First-principles data

rev-vdW-DF2 predicts that the band of the antisymmetric C-H stretch of CH3 bonded to O (one mode per cell) at the reacting site after the step O-H* + Hf(MeCp)2Me(OMe) → O-Hf(MeCp)2(OMe)* + CH4 on hydroxylated α-Al2O3(0001) surface with 15.3 bridging OH groups per nm² (1.4 nm² per periodic cell) (remark: the product may have lower forms) has a mean length of the bonds involved in the stretch of 1.105 Å.

r²SCAN ΔSCF on r²SCAN+rVV10 geometries gives a Se atom (in HSe; bonded to H, and to 3 Ru of the surface) of reacted H2Se (split into HSe (on Ru) and H (on Ru)) on Ru(0001), with a quarter layer of O in hcp hollows (2×2) (coverage 0.99 per nm²) (remark: not checked against measurements; other products may be lower) a shift in Se 3d5/2 core ionisation energy (binding energy plus adsorbate-free surface work function) relative to selenium attached to 2 H in H2Se gas of -2.64 eV, a Se 3d5/2 BE shift due to initial-state effects, relative to Se with bonds to 2 H in H2Se vapor, with the adsorbate-free surface's WF added of 1.30 eV and a screening contribution to the Se 3d5/2 binding energy shift with respect to Se bound to 2 H in gaseous H2Se, with the work function of the adsorbate-free surface added of -3.94 eV.

optB88-vdW//r²SCAN+rVV10 predicts that the reaction O-H* + Ru(cymene)(chd) → O-Ru(cymene)(chd·H)* (Ru(cymene)(chd) = (1,3-cyclohexadiene)(p-cymene)ruthenium) on amorphous TiO2 surface with an OH density of 4.1 nm⁻² (in-plane cell area 1.46 nm²) (remark: r2SCAN+rVV10 missed its lab check on barriers; a lower path may exist; one patch of a glass that a learned potential made) has a reaction barrier from the adsorbed state of 0.45 eV and an E_TS − E(separated reactants) of -1.10 eV.

RPBE//rev-vdW-DF2 gives an adlayer of atomic C on Al-terminated γ-TiAl(110) (slab cell with a surface area of 1.37 nm²) (remark: not checked against measurements; a forced packing, past saturation) an adsorbate formation energy averaged over the layer, 12.4 nm⁻², with chemical potentials set by CH4(g) and H2(g) of 2.46 eV.